Calculations on Y3Pd4Zn2 [C2/m, no. 12] with r²SCAN yield a real dielectric function ε_1(633 nm) of -6.5 and an imaginary relative permittivity (2nk) at 633 nm of 12.
Calculations on PdCuGa4 [I4/mcm, no. 140] with r²SCAN yield a real dielectric function ε_1(633 nm) of -16 and an imaginary relative permittivity (2nk) at 633 nm of 18.
Calculations on Sr2Pd3BiSb4 [P-4m2, no. 115] with r2SCAN+rVV10 yield a real dielectric function ε_1(633 nm) of 4.1 and an imaginary relative permittivity (2nk) at 633 nm of 17.
Calculations on anti-cotunnite Mg2Sn with r²SCAN yield a real dielectric function ε_1(633 nm) of 19 and an imaginary relative permittivity (2nk) at 633 nm of 34.
Calculations on LaAu6Ga4 [P-6m2] with r²SCAN yield a real dielectric function ε_1(633 nm) of -11 and an imaginary relative permittivity (2nk) at 633 nm of 19.
Calculations on CaIrGe [P4/nmm] with r²SCAN yield a real dielectric function ε_1(633 nm) of 3.5 and an imaginary relative permittivity (2nk) at 633 nm of 16.
Calculations on La2Rh3PdSb4 [P-4m2, no. 115] with r²SCAN yield a real dielectric function ε_1(633 nm) of 2.5 and an imaginary relative permittivity (2nk) at 633 nm of 11.
With r²SCAN, we obtain for BaPdGe2 [Pmmn, no. 59] a real dielectric function ε_1(633 nm) of 4.8 and an imaginary relative permittivity (2nk) at 633 nm of 12.